Calculated properties

Compound  System  Functional  Remark  Arrhenius activation energy of desorption of the gaseous product (250 °C) [eV]  Log10 of the prefactor of desorption of the gaseous product in s⁻¹ (250 °C)  Log10 of the rate constant of desorption of the gaseous product in s⁻¹ (250 °C)
amorphous HfO2 with 6.7 OH per nm²  reaction OH* + HexSH → C6H13S* + H2O (HexSH = hexanethiol), 1.19 nm² cell, gas at 10 Pa  transition-state theory on r2SCAN+rVV10  not checked against measurements; one patch of a glass that a learned potential made  0.77  16.4  9.0